At the DD-PBE0 level, Pb$_{2}$CdSnSe$_{4}$ (R3m, no. 160) ([0001] axis strained uniaxially by +0.8%) shows a theoretical E$_{gap}$ of 0.52 eV. At the WC level, NiPdZn2As2 (P-4m2) (+1.5% uniaxial strain along [100]) shows an average DOS within approximately ±0.2 eV of the Fermi level of 0.340 states/eV per atom, a strain energy E$_{s}$ of 0.316 meV atom⁻¹ and a uniaxial normal stress (compression negative) of 0.797 GPa. According to DFT-LDA, Ta$_{2}$NbN$_{3}$ (P6$_{3}$/mmc, no. 194) has a formation energy of -1.40 eV/atom. At the DFT (r2SCAN) level, Hg$_{2}$Mg$_{4}$SeTe$_{5}$ (P3m1, no. 156) ([11$\bar{2}$0] axis strained uniaxially by -0.8%) shows a theoretical direct gap E$_{g}$,dir of 0.253 eV. According to PET-MAD-S 1.6 (machine-learned potential), L12 Pt3Sn (Pm-3m) (remark: without LO-TO splitting) has an ω$_{max}$(Γ) of 164 cm^-1. According to DFT (PBEsol), La$_{3}$In$_{2}$ (I4/mmm, no. 139) (remark: doubtful: the cell is unstable against strain in DFT) has a C$_{11}$ of 16.68 GPa, a C$_{12}$ of 73.48 GPa, a C$_{13}$ of 33.84 GPa, a C$_{33}$ of 33.35 GPa and a C$_{44}$ of 7.53 GPa. According to DD-r2SCANH, Ga3AlPAs3 (R3m) (+1.2% biaxial strain in the (11-20) plane) has a theoretical E$_{gap}$ of 1.69 eV. At the hybrid DFT (HSE06) level, In$_{2}$GaP$_{2}$As (Cm, no. 8) (using the In$_{2}$GaP$_{2}$Sb cell parameters) shows a theoretical direct gap E$_{g}$,dir of 0.691 eV. At the WC level, NiGa$_{2}$Se$_{4}$ (P$\bar{4}$2m, no. 111) shows an average DOS within approximately ±0.2 eV of the Fermi level of 0.562 states/eV per atom, a spin polarisation of the electronic states near the Fermi level of -44.42 % and a maximum spin magnetic moment on a single atom of 1.085 μ_B. At the WC level, AuIn$_{2}$ (I4/mcm, no. 140) shows an average DOS within approximately ±0.2 eV of the Fermi level of 0.367 states/eV per atom. According to HSE06+D3(BJ), HfSeH2 (R-3m) has a theoretical E$_{gap}$ of 1.13 eV. According to DFT (PBEsol), CaZrGa (P4/nmm, no. 129) has a basal-plane ρλ of 13.17 10⁻¹⁶ Ω m², a ρ$_{0}$ × λ (∥ c) of 76.52 10⁻¹⁶ Ω m², a VRH Poisson's ratio of 0.298, a polycrystalline P-wave velocity of 4.292 km/s, a transverse sound velocity v$_{t}$ of the polycrystalline aggregate of 2.302 km/s and a θ$_{D}$ from the mean sound velocity of 262.7 K.